First-principles data

Compound; Symmetry; Method; Modulus of rigidity (Hill average) [GPa]; VRH Young's modulus [GPa]; Second-order elastic constant C11 [GPa]; Second-order elastic constant C12 [GPa]; Second-order elastic constant C13 [GPa]
MgAl2HfO6; R3; PBEsol; 102.5; 259.9; 370.5; 163.4; 95.16